DFT results

LiCuIn2S4 (I-4) by strained cells' stresses (r2SCAN) → longitudinal modulus M passed to AMSET 85 GPa
BeNaN (P4/nmm), temperature: 300, carriers: electrons, doping: 19 by strained cells' stresses (r2SCAN+rVV10) → longitudinal modulus M passed to AMSET 175 GPa
AlSrSiH (P3m1) by strained cells' stresses (r2SCAN) → longitudinal modulus M passed to AMSET 115 GPa
Al$_2$ZnAs$_4$ (Pna2$_1$), temperature: 300, bands: hse06, carriers: holes, doping: 19 by strained cells' stresses (r2SCAN) → longitudinal modulus M passed to AMSET 114 GPa
CdSr$_2$N$_2$ (I4/mmm), temperature: 300, bands: hse06, carriers: holes, doping: 19 by strained cells' stresses (r2SCAN+rVV10) → longitudinal modulus M passed to AMSET 123 GPa
Mg$_2$TeI$_2$ (R-3m) by strained cells' stresses (r2SCAN+rVV10) → longitudinal modulus M passed to AMSET 43 GPa
SmTlSe$_2$ (R-3m), temperature: 300, carriers: holes, doping: 19 by strained cells' stresses (PBEsol) → longitudinal modulus M passed to AMSET 77 GPa
CaAlTeBr3 (P3m1), temperature: 300, carriers: holes, doping: 19 by strained cells' stresses (r2SCAN+D3) → longitudinal modulus M passed to AMSET 32 GPa